Calculated properties

the elementary step CH3CH(CH2)NC(CH3)NC(CH3)CH3* + * → CH3C(CH3)NC(CH3)NCH(CH2)CH2* + H* on NiAl(100) with Al termination was studied in optB88-vdW//rev-vdW-DF2 (remark: the same calculation in rev-vdW-DF2 missed its lab check), where its activation barrier from the adsorbed reactant equals 1.20 eV.
Within LAK on r²SCAN geometries, an O atom (bonded to 1 Ga and 3 Zn; 3.17 Å from the defect) at an O vacancy (charge +2; the missing O was bonded to 2 Ga and 1 Zn; nearest metals Zn at 1.8 Å, Ga at 2.1 Å, Ga at 2.6 Å, Zn at 3.0 Å and Ga at 3.3 Å) in gallium zinc oxide (amorphous, 2 Ga per 1 Zn) (remark: such values missed their lab check; a learned potential made the glass; the sign means little, as η is near 1) is found to have a quadrupole coupling C_Q of ¹⁷O of 3.38 MHz.
Within transition-state theory with Eckart tunneling on PBE0-D3(BJ)//ωB97X-D3(BJ), the gas-phase oxidative addition of HBr to Mo(CO)5 to form MoHBr(CO)5 (remark: the same calculation in ωB97M-V missed its lab check on rates; part of the path wasn't followed, so the barrier may be higher; overstated, as the saddle lies below the reactants; may be far slower at low pressure) is found to have a log10 of the rate constant in cm³ molecule⁻¹ s⁻¹ (100 °C, high-pressure limit) of -9.6, a log10 of the rate constant in cm³ molecule⁻¹ s⁻¹ (200 °C, high-pressure limit) of -9.6, a log10 of the rate constant in cm³ molecule⁻¹ s⁻¹ (300 °C, high-pressure limit) of -9.9 and a log10 of the rate constant in cm³ molecule⁻¹ s⁻¹ (400 °C, high-pressure limit) of -10.2.
polar orthorhombic (Pca21) ZrO2 with Pr on 12.5% of the cation sites and compensating vacancies on 3.12% of the O sites (stress-free, one quasi-random Zr28Pr4O62 cell) was studied in r²SCAN+rVV10 (remark: not checked against measurements; the polar phase is strongly distorted), where its lattice constant a equals 5.262 Å, its lattice constant b equals 5.135 Å and its lattice constant c equals 5.181 Å.
Within HSE06 ΔSCF on r²SCAN geometries, a Zn atom (neighbours O at 1.81, 1.84 and 2.04 Å; nearest metal Zn at 2.79 Å; 2.12 Å from the defect) at an O vacancy (charge +2; the missing O was bonded to 1 Ga and 3 Zn; nearest metals Zn at 2.1 Å, Zn at 2.3 Å, Zn at 2.5 Å, Ga at 3.1 Å and Zn at 3.3 Å) in gallium zinc oxide (amorphous, 1 Ga per 2 Zn) (remark: not checked against measurements; a learned potential made the glass; includes a lasting rearrangement of the glass; without the cell's charged background, about 0.2 eV higher per unit of positive charge) is found to have a core-level Zn 2p binding-energy shift (relative to its element's mean in the defect-free film) of 0.80 eV.
An isolated [2-1-10] nanowire with a diameter of 1.06 nm, made of trigonal Cu2Al3 in P-3m1, trigonal (25 atoms/cell, cell formula Al15Cu10) was studied in r2SCAN (remark: magnetic here, unlike the bulk, perhaps spuriously; not relaxed again in its lowest spin state), where its mean change in bond length on relaxing from the ideal cut equals -0.6 % and its largest distance between nuclei across the wire equals 10.0 Å.
Within B3LYP-D4/C-PCM, the first transition state in the aqueous cleavage of the Hf-N bond of HfF3-NH2 (a cluster model of the oxidised surface of a nitride of Hf) by HF2⁻ (3 further explicit waters, etchant at 1 mol/L, a path on which the metal first binds the new group; at this point: Hf-F forms and H transfer) is found to have a Hf-N distance (bond to the leaving group) of 2.373 Å, a magnitude of the imaginary frequency of 123 cm-1, a Hf-F distance (forming bond) of 2.826 Å and an angle between the forming bond and the bond to the leaving group of 64 degrees.
an intermediate in the gas-phase exchange of ligands between Sc(CH3)2Cl and Al(CH3)3 to give Sc(CH3)3 and Al(CH3)2Cl (singlet state, after bond formation but before bond cleavage) was studied in PBE0-D3(BJ)//ωB97X-D3(BJ) (remark: not checked against measurements), where its enthalpy at 298 K relative to the separated reactants equals -143.7 kJ/mol.
Within binary-encounter-Bethe (BEB) theory on G0W0 levels//ωB97X-D3(BJ), gaseous InCl2(SMe) (name: dichloro(methanethiolato)indium) (remark: not checked against measurements) is found to have a total electron-impact ionization cross section at 70 eV of 17.6 Å², a total electron-impact ionization cross section at 100 eV of 16.9 Å², a total electron-impact ionization cross section at 200 eV of 13.3 Å², a total electron-impact ionization cross section at 500 eV of 7.79 Å² and a total electron-impact ionization cross section at 1000 eV of 4.74 Å².
The reaction Zr* + 4 F* + 3 H2(g) → Zr vacancy + ZrH3F(g) + 3 HF(g) at a top Zr atom (originally bonded to 6 F) on β-ZrF4(-111) (1.80 nm² cell) was studied in RPBE//r²SCAN+rVV10 (remark: r2SCAN+rVV10 missed its lab check on which materials etch), where its overall reaction energy per atom removed equals 7.21 eV.
Within r2SCAN, nitrogen-doped polar orthorhombic Hf0.5Zr0.5O2 (space group Pca2_1), N on 3.12% of anion sites, compensating V_O on 1.56% of O sites (ε = -2% (biaxial), (111) film, Hf16Zr16O61N2 SQS supercell, uniform P reversal, oxygen moving across the cation planes via a Pbcm structure) (remark: the same calculation in r2SCAN+rVV10 missed its lab check; real films switch at far lower fields) is found to have an intrinsic coercive field from the path's steepest slope (forward) of 18.3 MV/cm and an intrinsic coercive field from the path's steepest slope (backward) of 17.6 MV/cm.
A Si atom (in a molecule with no bond to the surface; bonded to N and 3 C; one of 2 alike) of intact adsorbed SiMe3(NHSiMe3) on amorphous HfO2 bearing 6.7 OH groups per square nanometer (adsorbed at a surface density of 0.84 × 10¹⁴ per cm²) was studied in PBEsol ΔSCF on r²SCAN+rVV10 geometries (remark: its lab check passed, but had no case like this; one small patch, and a learned potential made the glass), where its core-level Si 2p3/2 binding energy (from the vacuum level of the adsorbate-free surface, calibrated to one measured line) equals 105.40 eV.
The reaction O-H* + GaMe3 → O-GaMe2* + CH4 (first ligand exchange) on anatase TiO2(001) with a terminal hydroxyl coverage of 4.7 OH/nm² (surface cell area 1.28 nm²) was studied in transition-state theory on HSE06-D3(BJ)//r²SCAN+rVV10 (remark: r2SCAN+rVV10 missed its lab check on barriers), where its log10 of the rate of crossing the barrier in s⁻¹ (from the gas at 1 Torr, per free site, 200 °C) equals 4.0, its log10 of the rate of crossing the barrier in s⁻¹ (from the gas at 1 Torr, per free site, 300 °C) equals 3.2, its log10 of the rate of crossing the barrier in s⁻¹ (from the gas at 1 Torr, per free site, 400 °C) equals 2.6, its log10 of the rate constant of crossing the barrier in s⁻¹ (from the adsorbed state, 100 °C) equals 5.9, its log10 of the rate constant of crossing the barrier in s⁻¹ (from the adsorbed state, 200 °C) equals 7.3 and its log10 of the rate constant of crossing the barrier in s⁻¹ (from the adsorbed state, 300 °C) equals 8.2.
The ligand transfer F* + AlCl(CH3)2 → Cl* + AlF(CH3)2, which hands Cl to a top In atom (originally bonded to 3 O and 3 F) on surface-fluorinated bixbyite In2O3(111) (F coverage: 3.4 atoms/nm²) (surface unit cell of 1.78 nm²) was studied in RPBE//r²SCAN+rVV10 (remark: r2SCAN+rVV10 missed its lab check on barriers; a higher saddle may lie on the way; a lower path may exist; the saddle may be that of another motion), where its transition-state energy (relative to the separated reactants) equals 0.12 eV and its reverse barrier (from the adsorbed products) equals 1.38 eV.
Within LAK on r²SCAN geometries, an O atom (bonded to 2 In and 1 Ga at 1.79 to 2.17 Å) in indium gallium oxide (amorphous, 1 In per 1 Ga) (quenched sample no. 6, free of defects) (remark: such values missed their lab check; a learned potential made the glass) is found to have a quadrupole coupling C_Q of ¹⁷O of 4.97 MHz.
Within PBEsol, Pbcn-HfO2 containing 6.25 at.% Al (cation basis) and 3.12 at.% H (anion basis) (zero stress, one Hf30Al2O62H2 special quasirandom structure (SQS)) (remark: not checked against measurements) is found to have a computed band gap (counting any defect levels) of 4.53 eV.
Within r2SCAN, an In atom (bonded to 6 O; 3.66 Å from the defect) at interstitial H (charge -1; as a hydroxyl; nearest metals Zn at 2.5 Å, In at 2.5 Å, Zn at 2.5 Å, In at 2.9 Å and Zn at 3.1 Å) in amorphous In-Zn oxide (In:Zn = 2:1) (remark: such values missed their lab check, which had only other elements; a learned potential made the glass; it may ionize in a larger cell; metals trap two of the electrons, and in HSE06 such forms are almost never as stable as charge +1) is found to have a quadrupole coupling C_Q of ¹¹⁵In of 182 MHz and a field-gradient asymmetry η of 0.05.
Reacted HNMe2 (turned into C2H8N (with H from the slab, with no bond to the surface)) on hydroxylated α-Al2O3(0001) substrate with 5.1 × 10¹⁴ terminal and 5.1 × 10¹⁴ bridging OH groups per cm² (adsorbed at a surface density of 0.73 × 10¹⁴ per cm²) was studied in r²SCAN on r²SCAN+rVV10 geometries (remark: other products may be lower), where its shift of the vacuum level by the adsorbate (relative to the adsorbate-free surface) equals -1.45 eV.
the prereactive complex in the gas-phase abstraction reaction of Cl atoms with Al(C2H5)3 forming Al(CH3CH)(C2H5)2 and HCl (S = 1/2) was studied in ωB97X-D3(BJ), where its C-H distance (bond that the reaction breaks) equals 1.10 Å, its C-H Mayer bond order (bond that the reaction breaks) equals 0.92, its Cl-H distance (bond that the reaction forms) equals 3.15 Å and its Cl-H Mayer bond order (bond that the reaction forms) equals 0.00.
Within r²SCAN on r²SCAN+rVV10 geometries, an O atom (in C11H20O2; bonded to H and C; donating an H bond to O) of reacted 2,2,6,6-tetramethyl-3,5-heptanedione (enol) (turned into C12H23O2 (with CH3 from the slab, on Si)) on amorphous SiO2 bearing 2.1 trimethylsiloxy (OSiMe3) groups and 2.1 OH per nm² (adsorbed at a surface density of 0.69 × 10¹⁴ per cm²) (remark: one small patch, and a learned potential made the glass; the surface is metastable, as it has a lower form; other products may be lower) is found to have a Bader charge of O (ground state) of -1.21 e, a Bader charge of O (with the core hole, counting its charge) of -0.80 e and an adsorbate's gain of Bader electrons with the core hole (which overstates the charge transfer) of 0.13.
An O atom (bonded to 2 In and 2 Ga; 3.17 Å from the defect) at interstitial H (charge -1; as a hydroxyl; nearest metals Ga at 2.5 Å, Zn at 2.5 Å, Zn at 2.6 Å, Ga at 2.7 Å and In at 2.9 Å) in non-crystalline In–Ga–Zn oxide with [In]:[Ga]:[Zn] = 1:3:2 was studied in LAK on r²SCAN geometries (remark: such values missed their lab check; a learned potential made the glass; metals trap two of the electrons, and in HSE06 such forms are almost never as stable as charge +1; includes a lasting rearrangement of the glass), where its quadrupole coupling C_Q of ¹⁷O equals -3.03 MHz.
Within HSE06, an Al–C defect pair (Al_Hf–C_O) in ordered Hf0.5Zr0.5O2 in Pc, monoclinic (polar orthorhombic phase, Hf and Zr in alternate (001) planes, charge 0, spin 1/2, on the O site with 2 Hf and 1 Zr at a mean 2.11 Å, about C1 symmetry, nucleus: C with 1 O at 1.47 Å, 1 Al at 1.93 Å and 1 Zr at 2.31 Å, part of the defect and with the most spin) is found to have a principal ¹³C hyperfine value (smallest in size) of 11.5 MHz, a principal ¹³C hyperfine value (middle in size) of 17.5 MHz, a principal ¹³C hyperfine value (largest in size) of 217 MHz and a core-polarization part of the isotropic ¹³C hyperfine coupling of -77.5 MHz.
An interstitial Ta atom in ZB gallium monoarsenide (charge +1, spin 1, about C3v symmetry, nucleus: Ga with 4 As at 2.44 to 2.48 Å, 4.75 Å from the atom with the most spin, mean of 3 alike) was studied in HSE06 (remark: the isotropic part lacks core polarization), where its principal ⁶⁹Ga hyperfine value (smallest in size) equals 5.07 MHz, its principal ⁶⁹Ga hyperfine value (middle in size) equals 5.32 MHz and its principal ⁶⁹Ga hyperfine value (largest in size) equals 6.03 MHz.
Within optB88-vdW//rev-vdW-DF2, SiH2I2 on Br-covered, Si-terminated TiSi2(111) (C54 phase, Br coverage 8.8 nm⁻²) (1.36 nm² surface supercell) (remark: the same calculation in rev-vdW-DF2 missed its lab check on clean surfaces; the surface itself rearranges; the layer rearranges into a lower form than its reference; a pose with a barely broken bond is lower; an adsorbed state may be short-lived; it may split as it lands; the layer has a lower arrangement that the search missed; the search may have missed a lower arrangement of the layer; may include a further rebuilding of the surface; the layer is metastable; it binds differently on the clean surface) is found to have a change in adsorption energy from the clean surface (positive if weaker) of 0.02 eV.
One impact of a neutral 35 eV Ar atom on bare MgO(100) (incident along the normal, aimed at a point 0.1 Å from the highest atom, which is O, on a line that passes 0.09 Å from O at the top and 0.10 Å from Mg 2.1 Å below the top, slab at 0 K, at the moment of the greatest force on the projectile) was studied in r²SCAN+rVV10 on r²SCAN geometries (remark: not checked against measurements; one trajectory, not a mean), where its potential energy (relative to the slab at rest and the projectile far away) equals 12.14 eV.
Within r²SCAN + defect scattering theory, an additional atom of niobium in cubic triniobium aluminide (Nb3Al) in Pm-3n, cubic (on an Al site, having kicked out the Al atom) (remark: not checked against measurements; the lattice has imaginary phonons in one or more functionals; may not be converged with the cell's size; less reliable, as a host atom has left its site; may depend on the cell's size) is found to have a residual resistivity in the dilute limit of 72.3 μΩ cm per at.%.
Within HSE06, Se on N's site in β-Si3N4 in P63/m (charge -2, spin 1/2, on the N site with 3 Si at a mean 1.74 Å, about C1 symmetry, nucleus: Si with 3 N at 1.78 to 1.85 Å and 1 Si at 2.45 Å, 3.03 Å from the atom with the most spin) (remark: this charge is never the stable one) is found to have a net spin on the atom (in its Voronoi cell) of 0.087 electrons, a net s spin on the atom (in its PAW sphere) of -0.002 electrons, a net p spin on the atom (in its PAW sphere) of 0.013 electrons and a net d spin on the atom (in its PAW sphere) of 0.015 electrons.
Al on Si's site next to Te on Si's site in diamond cubic Si in Fd-3m (net spin 0 μB at charge +1 and 1 μB at charge 0) was studied in r2SCAN (remark: depends on the cell's size; from an extrapolated curve; such barriers missed their lab check, and real ones can be far lower), where its classical capture barrier from the configuration-coordinate curves (hole capture at charge 0) equals 1.95 eV.
Within harmonic transition-state theory on optB88-vdW//rev-vdW-DF2, the reaction Rh(Me-amd)(CO)2* → Rh(CO)2* + Me-amd* on Rh(111) precovered with 23.5 B per nm² (1.57 nm² cell, Me-amd: N,N'-dimethylacetamidinate) (remark: the same calculation in rev-vdW-DF2 missed its lab check on clean surfaces' barriers; the layer has a lower arrangement that the search missed; the surface itself rearranges; the search may have missed a lower arrangement of the layer; DFT didn't follow the whole path; may be too fast, as any rise to the separated fragments isn't counted) is found to have a log10 of the reaction probability per collision from the gas (300 °C) of 0.0.
a free-standing (-111) film of 6 cation layers cut from monoclinic (P21/c) Hf0.5Zr0.5O2 (Hf and Zr in alternate planes, bare, doped with 2 Sc for Hf and 1 O vacancy per 44 Å² cell, dopants in the second cation layer) was studied in r²SCAN+rVV10 (remark: not checked against measurements; includes a move of the O vacancy to the surface), where its mean change on doping in the bond vectors of cation layer 1 (counted from the face near the dopants) equals 0.82 Å, its mean change on doping in the bond vectors of cation layer 2 (counted from the face near the dopants) equals 0.34 Å, its mean change on doping in the bond vectors of cation layer 3 (counted from the face near the dopants) equals 0.16 Å, its mean change on doping in the bond vectors of cation layer 4 (counted from the face near the dopants) equals 0.08 Å, its mean change on doping in the bond vectors of cation layer 5 (counted from the face near the dopants) equals 0.04 Å and its mean change on doping in the bond vectors of cation layer 6 (counted from the face near the dopants) equals 0.03 Å.
Within ωB97M-V//ωB97X-D3(BJ), the reactant complex of the gas-phase protolysis IrCl(CO)3 + (CH3)2NNH2 → Ir(CH3N(CH3)NH)(CO)3 + HCl (singlet) (remark: not checked against measurements) is found to have an enthalpy at 298 K relative to the separated reactants of -37.8 kJ/mol.
the reactant complex of the gas-phase ligand exchange Cu(P(CH3)3)(acac) + BH3 → CuH(P(CH3)3) + BH2OC(CH3)(CHC(CH3)(O)) (singlet; acac: acetylacetonate) was studied in PBE0-D3(BJ)//ωB97X-D3(BJ) (remark: not checked against measurements), where its enthalpy at 298 K relative to the separated reactants equals -123.7 kJ/mol.